First-principles data

a-SiO2 terminated by OH at an areal density of 4.1 nm⁻², band of the Si-O stretch of OH bonded to Si (mixed with the motion of the slab's own bonds; the 3rd highest in wavenumber of 3 such; one mode per cell) at the reacting site after the step O-H* + HfCl4 → O-HfCl3* + HCl, simulation cell of 1.5 nm²
functional: rev-vdW-DF2
remark: one small patch, and a learned potential made the glass; the product may have lower forms
average bond length for the stretching mode: 1.636 Å

(001) face of silicon (2×1 structure, rest of the surface covered with H), band of the symmetric Ge-H stretch of GeH3 bonded to Si (one mode per cell) at the reacting site after the step Ge2H6(g) → GeH3* + GeH3* (at the two atoms of one dimer (bare Si and bare Ge)), simulation cell of 2.4 nm²
functional: r2SCAN+rVV10
remark: the product may have lower forms
average bond length for the stretching mode: 1.531 Å
longitudinal interatomic force constant (Cartesian IFC) of the bond: 15.6 eV/Å²

(0001)-oriented α-Al2O3 with a hydroxylated surface (15.3 bridging OH sites/nm²), band of the symmetric Si-C stretch of CH3 bonded to Si (one mode per cell) at the reacting site after the step O-H* + SiMe2(NMe2)2 → O-SiMe2(NMe2)* + HNMe2, simulation cell of 1.4 nm²
functional: r2SCAN+rVV10
remark: the product may have lower forms
average bond length for the stretching mode: 1.873 Å
longitudinal interatomic force constant (Cartesian IFC) of the bond: 14.2 eV/Å²
share of the assigned vibration in the band: 58 %

Ru(0001) with no preadsorbed species, band of the symmetric Ru-N stretch of N bonded to two C and two Ru (mixed with the motion of the slab's own bonds; one mode per cell) at the reacting site before the step NMe2* → NMe* + CH3* (earlier: NMe2 is adsorbed alone), simulation cell of 1.0 nm²
functional: PBEsol
average bond length for the stretching mode: 2.118 Å

OH/NH-terminated β-Si3N4(0001) (6.0 OH nm⁻², 6.0 NH nm⁻²), band of the Si-O stretch of OH bonded to Si (mixed with the antisymmetric Si-N stretch of NH bonded to two Si; one mode per cell) at the reacting site after the step O-H* + HfCl4 → O-HfCl3* + HCl, simulation cell of 1.5 nm²
functional: PBEsol
remark: the product may have lower forms
average bond length for the stretching mode: 1.641 Å

W(110) with no preadsorbed species, band of the Mo-Cl stretch of Cl bonded to Mo and W (one mode per cell) at the reacting site after the step MoCl4* → MoCl3* + Cl* (earlier: MoCl5 dissociates at its bond to Cl), simulation cell of 1.1 nm²
functional: PBEsol
remark: the product may have lower forms
average bond length for the stretching mode: 2.368 Å

Ir(111) with no preadsorbed species, band of the antisymmetric C-H stretch of CH3 bonded to Si (6 modes per cell) at the reacting site before the step Cl* + SiMe3* → SiMe3Cl (earlier: SiMe3Cl dissociates at its bond to Cl), simulation cell of 1.0 nm²
functional: rev-vdW-DF2
average bond length for the stretching mode: 1.105 Å

hydroxylated monoclinic HfO2(-111) with terminal and bridging OH densities of 2.3 and 2.3 nm⁻² respectively, band of the Hf-O stretch of OH bonded to two Hf (one mode per cell) at the reacting site before the step O-H* + O-MoO2Cl* → (O)2MoO2* + HCl (earlier: MoO2Cl2 binds at O-H and loses Cl as HCl), simulation cell of 1.3 nm²
functional: rev-vdW-DF2
remark: other bonds also changed, which the equation doesn't show
average bond length for the stretching mode: 2.102 Å

GaN(10-10) with 1 ML NH2 atop surface Ga and 1 ML H atop surface N (one per site), band of the symmetric Si-C stretch of CH3 bonded to Si (one mode per cell) at the reacting site after the step N-H* + SiMe3(NMe2) → N-SiMe3* + HNMe2, simulation cell of 1.0 nm²
functional: r2SCAN+rVV10
remark: the product may have lower forms
average bond length for the stretching mode: 1.877 Å
longitudinal interatomic force constant (Cartesian IFC) of the bond: 14.1 eV/Å²

clean germanium (100) surface with p(2×2) dimer buckling, band of the C-H stretch of CH3 bonded to N (the lower in wavenumber of 2 such; one mode per cell) at the reacting site after the step Hf(NEtMe)4 → Hf(NEtMe)3* + NEtMe*, simulation cell of 1.3 nm²
functional: r2SCAN+rVV10
remark: the product may have lower forms
average bond length for the stretching mode: 1.105 Å
longitudinal interatomic force constant (Cartesian IFC) of the bond: 26.1 eV/Å²

bare (110) facet of GaAs, band of the Ga-N stretch of N bonded to two C and Ga (mixed with the motion of the slab's own bonds; skeletal bend at N bonded to two C and Ga; the lower in wavenumber of 2 such; one mode per cell) at the reacting site after the step SiMe3(NMe2) → SiMe3* + NMe2*, simulation cell of 1.4 nm²
functional: r2SCAN+rVV10
remark: the product may have lower forms
average bond length for the stretching mode: 1.873 Å
longitudinal interatomic force constant (Cartesian IFC) of the bond: 14.1 eV/Å²
share of the assigned vibration in the band: 35 %

a-InGaZnO4 terminated by OH at an areal density of 6.9 nm⁻², band of the Ga-O stretch of OH bonded to two Ga (the higher in wavenumber of 2 such; one mode per cell) at the reacting site after the step O-GaMe2* + H2O → O-GaMe(OH)* + CH4 (earlier: GaMe3 binds at O-H and loses Me as CH4), simulation cell of 1.2 nm²
functional: rev-vdW-DF2
remark: one small patch, and a learned potential made the glass; the product may have lower forms
average bond length for the stretching mode: 1.929 Å

hydroxylated (-111) surface of monoclinic ZrO2 with 4.5 bridging OH groups per nm², band of the Zr-O stretch of O bonded to Hf and Zr (mixed with the symmetric Hf-O stretch of O bonded to Hf and Zr; the higher in wavenumber of 2 such; one mode per cell) at the reacting site after the step O-H* + O-HfCl3* → (O)2HfCl2* + HCl (earlier: HfCl4 binds at O-H and loses Cl as HCl), simulation cell of 1.3 nm²
functional: PBEsol
remark: the product may have lower forms
average bond length for the stretching mode: 1.936 Å

Mo(110) with no preadsorbed species, band of the C-H stretch of CH3 bonded to two Mo and Pt (the highest in wavenumber of 3 such; one mode per cell) at the reacting site after the step Pt(MeCp)Me3 → Pt(MeCp)Me2* + Me*, simulation cell of 1.1 nm²
functional: r2SCAN+rVV10
remark: other bonds also changed, which the equation doesn't show; the product may have lower forms
average bond length for the stretching mode: 1.096 Å
longitudinal interatomic force constant (Cartesian IFC) of the bond: 29.8 eV/Å²

Rh(111) with no preadsorbed species, band of the symmetric Mo-O stretch of O bonded to Mo and Rh (one mode per cell) at the reacting site after the step MoO2Cl2 → MoO2Cl* + Cl*, simulation cell of 1.0 nm²
functional: rev-vdW-DF2
remark: the product may have lower forms
average bond length for the stretching mode: 1.771 Å